First-principles data

PBE predicts that Nb4N (Pm-3m) (remark: doubtful: it includes the strain energy of another functional's geometry) has a ΔE_f of -0.4 eV atom⁻¹.
WC predicts that Heusler LuCu2In has a density of states within about 0.2 eV of the Fermi energy of 0.327 states/eV per atom and a Fermi-surface average of v_F of 7.256 10⁵ m/s.
LDA gives CdMnSeTe (Cm, No. 8) (-0.75% strain applied along the [100] axis) a magnetization M of 0.0 μ_B/atom.
PBE gives CdZnO2 (P3m1) (+3% biaxial strain in the (0001) plane) an energy difference ΔE with respect to the unstrained lattice of 10.36 meV atom⁻¹ and a mean in-plane stress σ_∥ (positive = tensile) of 3.793 GPa.
PBEsol gives In3GaSe4 (I-42m, No. 121) (same cell size and shape as In3GaTe4) (remark: without LO-TO splitting) a highest-frequency Γ mode without LO–TO splitting of 232 cm-1.
LDA predicts that Pt4SSe4Te3 (Pm) (remark: doubtful) has a density of states within about 0.4 eV of the Fermi energy of 0.309 states/eV per atom.
LDA predicts that NiF2 (nickel(II) fluoride) (P4_2/mnm, No. 136) (same cell size and shape as MnF2) (remark: doubtful) has a hole effective mass m_h* harmonically averaged over directions of 7.353 m₀.
r²SCAN gives HfSiC2 (Pm, No. 6) a ρ of 7.783 g/cm³, a mean nearest-neighbour distance of 1.963 Å, an a of 5.513 Å, a cell parameter along the b axis of 3.273 Å, a c of 13.79 Å and an interaxial angle β in the conventional cell of 98.64 deg.